Formula, Symmetry, System, Theory, Remark, Result
hydrogen-passivated Ge(100)-2×1 surface with a single H on every dimer atom, -, "Si atom (in C4H13N2Si; bonded to H and 2 N, and to Ge of the surface) of the adsorbed product of the step Ge-H* + SiH(NMe2)3 → Ge-SiH(NMe2)2* + HNMe2, adsorbed at a surface density of 0.78 × 10¹⁴ per cm²", PBEsol ΔSCF on r2SCAN+rVV10 geometries, not checked against measurements; the product may have lower forms, core-level Si 2p3/2 binding-energy shift (relative to Si bonded to H and 3 N in gaseous SiH(NMe2)3) -1.15 eV
cubic FeAl (iron monoaluminide), #221, "(112)[-1-11] shear loading, all other σij = 0", RPBE, -, true shear stress (at 1.4% shear strain) 1.07 GPa; true shear stress (at 3.5% shear strain) 2.61 GPa; true shear stress (at 7% shear strain) 4.96 GPa
amorphous InGaZnO4, -, "O atom (bonded to 3 In and 1 Ga; to 2 In and 1 Ga without the defect; 3.14 Å from the defect) at an O vacancy holding two H (charge 0; as one H on metal and a hydroxyl; the missing O was bonded to 3 In; nearest metals In at 2.0 Å, In at 2.2 Å, In at 2.3 Å, Zn at 3.0 Å and In at 3.2 Å)", r2SCAN meta-GGA, not checked against measurements; a learned potential made the glass; includes a lasting rearrangement of the glass; with the core hole its sign may differ, initial-state O 1s binding-energy shift (relative to its element's mean in the defect-free film) 0.71 eV; initial-state O 1s binding-energy shift (relative to the same atom without the defect) 0.51 eV
"amorphous multicomponent oxide with In, Ga and Zn cations in a mole ratio of 3:2:1", -, "O atom (bonded to 2 In and 1 Ga; to 3 In and 1 Ga without the defect; 3.05 Å from the defect) at an O vacancy (charge +2; the missing O was bonded to 3 In; nearest metals In at 2.0 Å, In at 2.3 Å, In at 2.4 Å, Ga at 3.1 Å and Ga at 3.4 Å)", LAK on r2SCAN geometries, "such values missed their lab check; a learned potential made the glass; the sign means little, as η is near 1", quadrupole coupling C_Q of ¹⁷O -2.68 MHz
atomic Si(ads) on the Si-terminated (001) plane of MnP-type PdSi, -, "bulk-terminated, minimum-surface-energy termination", DFT (PBEsol), the same calculation in r2SCAN missed its lab check on pure metals' adatoms; a lower path may exist; a lower form of the defect may exist; may depend on the cell's size; this ideal face wouldn't be stable in equilibrium, migration barrier (along [010]) 1.19 eV; migration barrier counted from the lowest metastable state on its path (along [010]) 0.60 eV; saddle-point energy relative to the unreconstructed defect (along [010]) 0.98 eV; migration barrier (across [010]) 1.41 eV; migration barrier counted from the lowest metastable state on its path (across [010]) 1.39 eV; saddle-point energy relative to the unreconstructed defect (across [010]) 1.19 eV
adsorbed CH3 on Rh(111) with preadsorbed F at 11.9 atoms/nm², -, 1.01 nm² surface supercell, rev-vdW-DF2, -, shortest bond from adsorbate C to surface Rh 2.10 Å; C-H bond length within the adsorbate 1.10 Å
bare β-Si3N4(10-10), -, "N atom (in C6H17HfN3; bonded to 2 C and Hf, and to Si of the surface) of reacted Hf(NMe2)4 (split into C6H17HfN3 (on N and Si), H (on N) and C2H6N (on Si)), coverage 0.76 per nm²", r2SCAN on r2SCAN+rVV10 geometries, other products may be lower, "Bader charge of N (ground state) -1.53 e; Bader charge of N (with the core hole, counting its charge) -1.34 e; adsorbate's gain of Bader electrons with the core hole (which overstates the charge transfer) 0.23"
CuCl(110), -, "reaction Cu* + Cl* + CH3SH(g) → Cu(SCH3)* + HCl(g) at a top Cu atom (originally bonded to 3 Cl), 1.60 nm² cell", r2SCAN+rVV10, "not checked against measurements; the whole slab distorted, so it may not be the real surface", reaction energy of the ligand's uptake -0.50 eV